{"formula": "CuMgCdInSe4", "sg": "I-4, No. 82", "xc": "r²SCAN+rVV10", "decomposition energy ΔEd (compound minus competing phases) [meV atom⁻¹]": 19}
{"formula": "In2SnO5", "sg": "P1, No. 1", "xc": "r²SCAN+rVV10", "decomposition energy ΔEd (compound minus competing phases) [meV atom⁻¹]": 37, "cohesion energy [eV atom⁻¹]": 4.76}
{"formula": "ZnTi2GeS6", "sg": "Pnma, No. 62", "xc": "r²SCAN+rVV10", "decomposition energy ΔEd (compound minus competing phases) [meV atom⁻¹]": 26, "total density of states (TDOS) at EF [per eV per atom]": 0.10}
{"formula": "Sn2VO3(BO3)", "sg": "P-1, No. 2", "xc": "r²SCAN+rVV10", "decomposition energy ΔEd (compound minus competing phases) [meV atom⁻¹]": 23, "cohesion energy [eV atom⁻¹]": 5.73}
{"formula": "YHf3N3", "sg": "R-3m", "xc": "r²SCAN", "decomposition energy ΔEd (compound minus competing phases) [meV atom⁻¹]": 10, "total density of states (TDOS) at EF [per eV per atom]": 0.31}
{"formula": "AuRhGe2S6", "sg": "Pc", "xc": "r²SCAN+rVV10", "decomposition energy ΔEd (compound minus competing phases) [meV atom⁻¹]": 40}
{"formula": "CoAu2Mo2Te5", "sg": "P2_1/m, No. 11", "xc": "r²SCAN+rVV10", "decomposition energy ΔEd (compound minus competing phases) [meV atom⁻¹]": 52, "cohesion energy [eV atom⁻¹]": 3.88}
{"formula": "Pb5Ta4O15", "sg": "P-3m1, No. 164", "xc": "r²SCANh", "remark": "with spin-orbit coupling", "decomposition energy ΔEd (compound minus competing phases) [meV atom⁻¹]": 53}
{"formula": "Zn2InCrS5", "sg": "P3m1, No. 156", "xc": "r²SCAN+rVV10", "decomposition energy ΔEd (compound minus competing phases) [meV atom⁻¹]": 50}
{"formula": "Co5Pd8S14", "sg": "C222, No. 21", "xc": "r²SCAN", "decomposition energy ΔEd (compound minus competing phases) [meV atom⁻¹]": 68, "total density of states (TDOS) at EF [per eV per atom]": 0.27}
{"formula": "Ni2InGaO5", "sg": "P-1", "xc": "r²SCAN+U", "decomposition energy ΔEd (compound minus competing phases) [meV atom⁻¹]": 37}
{"formula": "Ce3EuErN5", "sg": "P2_1/m, No. 11", "xc": "r²SCAN", "decomposition energy ΔEd (compound minus competing phases) [meV atom⁻¹]": 15, "total density of states (TDOS) at EF [per eV per atom]": 0.86}
{"formula": "magnesium selenide", "sg": "Pnma, No. 62", "xc": "r²SCAN", "decomposition energy ΔEd (compound minus competing phases) [meV atom⁻¹]": 63}
{"formula": "W2RuSi3", "sg": "P2_1, No. 4", "xc": "r²SCAN", "decomposition energy ΔEd (compound minus competing phases) [meV atom⁻¹]": 63, "cohesion energy [eV atom⁻¹]": 6.35, "total density of states (TDOS) at EF [per eV per atom]": 0.41}
{"formula": "bismuth oxyfluoride", "sg": "I4_1md, No. 109", "xc": "r²SCAN", "decomposition energy ΔEd (compound minus competing phases) [meV atom⁻¹]": 226}
{"formula": "LaSbS", "sg": "P2_1/m, No. 11", "xc": "r²SCAN+rVV10", "decomposition energy ΔEd (compound minus competing phases) [meV atom⁻¹]": -95, "total density of states (TDOS) at EF [per eV per atom]": 0.04}
{"formula": "CrTa8Nb7S8", "sg": "P4mm, No. 99", "xc": "r²SCAN+rVV10", "decomposition energy ΔEd (compound minus competing phases) [meV atom⁻¹]": 39, "total density of states (TDOS) at EF [per eV per atom]": 0.48}
{"formula": "ZnScO", "sg": "P3, No. 143", "xc": "r²SCAN", "decomposition energy ΔEd (compound minus competing phases) [meV atom⁻¹]": 75, "cohesion energy [eV atom⁻¹]": 5.01, "total density of states (TDOS) at EF [per eV per atom]": 0.25}
{"formula": "NiAu2ZrO4", "sg": "Pm, No. 6", "xc": "r²SCAN+U", "decomposition energy ΔEd (compound minus competing phases) [meV atom⁻¹]": 74}
{"formula": "Tm2GeTe4", "sg": "P2/c, No. 13", "xc": "r²SCAN+rVV10", "decomposition energy ΔEd (compound minus competing phases) [meV atom⁻¹]": 74}
{"formula": "V12Cu3Ga4AlN4", "sg": "R3, No. 146", "xc": "r²SCAN", "decomposition energy ΔEd (compound minus competing phases) [meV atom⁻¹]": -26, "total density of states (TDOS) at EF [per eV per atom]": 0.43}
{"formula": "ZrTiVO6", "sg": "Pca21", "xc": "r²SCAN+U", "decomposition energy ΔEd (compound minus competing phases) [meV atom⁻¹]": 5}
{"formula": "WMo2N", "sg": "C2/m, No. 12", "xc": "r²SCAN", "decomposition energy ΔEd (compound minus competing phases) [meV atom⁻¹]": 55, "total density of states (TDOS) at EF [per eV per atom]": 0.54}
{"formula": "Fe3CoAl6", "sg": "P4/mmm", "xc": "r²SCAN", "decomposition energy ΔEd (compound minus competing phases) [meV atom⁻¹]": 29, "total density of states (TDOS) at EF [per eV per atom]": 0.23}
{"formula": "RhVS3", "sg": "P2_1/m, No. 11", "xc": "r²SCAN+rVV10", "decomposition energy ΔEd (compound minus competing phases) [meV atom⁻¹]": 22}
{"formula": "W3Ru3Cd", "sg": "Cm, No. 8", "xc": "r²SCAN", "decomposition energy ΔEd (compound minus competing phases) [meV atom⁻¹]": 60, "cohesion energy [eV atom⁻¹]": 6.24, "total density of states (TDOS) at EF [per eV per atom]": 0.64}
{"formula": "LiFe2Pd3Al6", "sg": "P-3m1, No. 164", "xc": "r²SCAN", "decomposition energy ΔEd (compound minus competing phases) [meV atom⁻¹]": 36, "total density of states (TDOS) at EF [per eV per atom]": 0.45}
{"formula": "La2PNSe4", "sg": "P2_1, No. 4", "xc": "r²SCAN+rVV10", "decomposition energy ΔEd (compound minus competing phases) [meV atom⁻¹]": 98}
{"formula": "LaTa2NbN6", "sg": "P2_1/c, No. 14", "xc": "r²SCAN", "decomposition energy ΔEd (compound minus competing phases) [meV atom⁻¹]": -6}
{"formula": "ordered Ta0.5Nb0.5Sb", "sg": "C2/m, No. 12", "xc": "r²SCAN+rVV10", "decomposition energy ΔEd (compound minus competing phases) [meV atom⁻¹]": 66, "cohesion energy [eV atom⁻¹]": 5.41, "total density of states (TDOS) at EF [per eV per atom]": 0.38}
{"formula": "CuHfVO5", "sg": "P-1, No. 2", "xc": "r²SCAN", "decomposition energy ΔEd (compound minus competing phases) [meV atom⁻¹]": 49}
{"formula": "Y2Pt3Si", "sg": "P2_1/c, No. 14", "xc": "r²SCAN", "decomposition energy ΔEd (compound minus competing phases) [meV atom⁻¹]": 37, "total density of states (TDOS) at EF [per eV per atom]": 0.43}